DFT results

Crystal & Symmetry & Functional & 3p orbital population per Al atom (occupied states) & Centroid of the occupied Al 3p PDOS (EF = 0) [eV] \\
\hline
LaMgAgAl & F-43m & r2SCAN meta-GGA & 2.5 & -1.77 \\